[PBEsol] Ag2S (silver(I) sulfide) in No. 63, (010)-oriented surface, thickness t = 13.9 Å: conduction band minimum below the vacuum level = 4.68 eV [measured: Ag2S (P21/c): electron affinity = 3.66 eV]
[PBEsol] AlVC2 (aluminum vanadium carbide) in No. 186, (11-20)-oriented surface, thickness t = 6.6 Å: conduction band minimum below the vacuum level = 4.11 eV
[r2SCAN+D3(BJ)] Hf3SSe5 in No. 8, 2D sheet, 2-layer-thick film: conduction band minimum below the vacuum level = 4.96 eV
[optB86b-vdW] BiSbSe2Te in No. 160, 2D sheet, 3-layer-thick film: conduction band minimum below the vacuum level = 4.95 eV
[PBEsol] SnSi2Ge3 in No. 119, (100)-oriented surface, H-passivated thin film, t = 6.1 Å: conduction band minimum below the vacuum level = 3.47 eV
[PBEsol] InGaAlSb3 (indium gallium aluminum antimonide) in No. 8, (010)-oriented surface, thickness t = 19.9 Å: conduction band minimum below the vacuum level = 4.06 eV
[HSE06] BiSbSeTe2, neutral Se vacancy (V(Se)) in a sheet, 35-atom supercell (remark: doubtful): conduction band minimum below the vacuum level = 4.10 eV
[PBE] A7 elemental antimony, (0001)-oriented surface, thickness t = 3.7 Å: conduction band minimum below the vacuum level = 4.21 eV
[revTPSS] ordered PbS0.8Se0.2 in No. 71, (010)-oriented surface, thickness t = 8.9 Å: conduction band minimum below the vacuum level = 3.47 eV
[LDA+SOC] 3R-MoSSe in R3m, sheet, 2 layers (remark: doubtful): conduction band minimum below the vacuum level = 3.89 eV
[RPBE+D3] GaAl2P3 (gallium aluminum phosphide), (010) thin film, approximately 12 Å thick, {110} in cubic notation: conduction band minimum below the vacuum level = 4.33 eV
[MS2] B1 table salt, (110)-oriented surface, thickness t = 16.1 Å: conduction band minimum below the vacuum level = 1.61 eV [measured: NaCl (Fm-3m): electron affinity = 0.5 eV]